Computed values

[r²SCAN+rVV10] monoclinic hafnium oxide (10-1)/tetragonal BaAu2O4(100) interface: work of separation = 2.09 J/m², shortest interatomic distance across the interface = 1.94 Å, potential step due to the interface dipole = -0.132 eV
[r²SCAN+rVV10 with HSE06 band edges] cubic potassium(110) contact on tetragonal copper gallium telluride (110) (remark: this method failed a lab check: a barrier's change between two metals on one substrate): Schottky barrier to the conduction band = 0.991 eV, Schottky barrier to the valence band = 0.209 eV
[r²SCAN+rVV10] cubic iron monosilicide (100)/hexagonal molybdenum ditelluride (0001) interface: work of separation = 1.15 J/m², shortest interatomic distance across the interface = 2.44 Å, potential step due to the interface dipole = 0.311 eV
[r²SCAN+rVV10] monolayer lead iodide stacked on monolayer PtSeTe: adhesion energy = 10.7 meV/Å^2, vdW gap width = 3.81 Å, interface dipole barrier = -0.0476 eV
[r²SCAN+rVV10 with HSE06 band edges] cubic silver oxide (100)/indium monoselenide (0001) [P6_3/mmc] interface: hole barrier from Ag2O into InSe = 0.631 eV, electron barrier from InSe into Ag2O = 0.540 eV
[r²SCAN+rVV10 with HSE06 band edges] interface between tungsten(110) and yttrium fluoride (001): Schottky barrier to the conduction band = 3.68 eV
[r²SCAN] copper/AlGaSb2(110): specific interfacial energy = 0.836 J/m²
[r²SCAN+rVV10] monoclinic PbTi3O7(001)/rhombohedral bismuth telluride (0001) interface: work of separation = 0.309 J/m², shortest interatomic distance across the interface = 3.24 Å, potential step due to the interface dipole = 0.175 eV
[r²SCAN+rVV10] cubic beryllium selenide (100)/tetragonal Ca4P2O(001) interface: work of separation = 1.23 J/m², shortest interatomic distance across the interface = 2.11 Å, potential step due to the interface dipole = 1.78 eV
[r²SCAN+rVV10] interface between tin(100) and Mo-terminated molybdenum monocarbide (0001): work of separation = 3.17 J/m², work of adhesion (capped at twice the metal surface energy) = 1.19 J/m², equilibrium contact angle = 0 °, interfacial spacing d = 2.35 Å
[r²SCAN+rVV10] orthorhombic disilicon dinitride oxide (110)/cubic aluminum phosphide (110) interface: work of separation = 1.35 J/m², shortest interatomic distance across the interface = 1.84 Å, potential step due to the interface dipole = 0.346 eV
[r²SCAN+rVV10 with HSE06 band edges] cubic xenon(100)/orthorhombic copper antimony disulfide (001) interface: hole barrier from Xe into CuSbS2 = -2.10 eV, electron barrier from CuSbS2 into Xe = 3.23 eV
[r²SCAN+rVV10] hafnium oxide (010) [Pbca]/rhombohedral calcium cyanamide (01-12) interface: work of separation = 1.30 J/m², shortest interatomic distance across the interface = 2.17 Å, potential step due to the interface dipole = 2.06 eV
[r²SCAN+rVV10 with HSE06 band edges] hexagonal tungsten mononitride (10-10) contact on tetragonal zinc fluoride (110) (remark: this method failed a lab check: a barrier's change between two metals on one substrate): Schottky barrier to the conduction band = 1.52 eV, Schottky barrier to the valence band = 4.63 eV
[r²SCAN+rVV10] monolayer lanthanum oxybromide stacked on monolayer WSi2N4: adhesion energy = 14.4 meV/Å^2, vdW gap width = 3.38 Å, interface dipole barrier = 0.0244 eV
[r²SCAN+rVV10] interface between iron(110) and sodium tantalate (001): interfacial spacing d = 1.43 Å
[r²SCAN+rVV10 with HSE06 band edges] P63/mmc Zr(10-11) on P63/mmc MoTe2(0001) (remark: this method failed a lab check: a barrier's change between two metals on one substrate): Schottky barrier to the conduction band = 0.492 eV, Schottky barrier to the valence band = 0.716 eV
[r²SCAN] SiO2/HfO2 (amorphous, oxide dipole layer with Al/Tm = 50/50) (remark: a learned potential made the glass): shift in threshold voltage = -0.088 V, extra thickness = 2.24 Å, per-cation energy referenced to the corresponding crystalline oxide = 0.296 eV
[r²SCAN+rVV10 with HSE06 band edges] cubic TiTc(111) contact on trigonal titanium disulfide (0001), fit 2 (remark: this method failed a lab check: a barrier's change between two metals on one substrate): Schottky barrier to the conduction band = 0.242 eV, Schottky barrier to the valence band = 0.372 eV
[r²SCAN+rVV10] tetragonal InGaAs2(100) [zincblende (110)]/cubic zirconia(110) interface: work of separation = 0.745 J/m², shortest interatomic distance across the interface = 1.81 Å, potential step due to the interface dipole = 1.35 eV
[r²SCAN+rVV10] P-3m1 PdTe2(0001) on R3m NiS(02-21): work of separation = 0.862 J/m², shortest interatomic distance across the interface = 2.47 Å, Φ(PdTe2) − Φ(NiS) = -0.456 eV
[r²SCAN] zirconium disilicide/beryllium telluride (110): specific interfacial energy = 0.719 J/m²
[r²SCAN] CuSc3Si2 (Pnma, orthorhombic): ΔHf = -0.7 eV per atom
[r²SCAN+rVV10 with HSE06 band edges] cubic zinc sulfide (110)/tetragonal boron arsenate (100) interface: hole barrier from ZnS into BAsO4 = 3.87 eV, electron barrier from BAsO4 into ZnS = 0.533 eV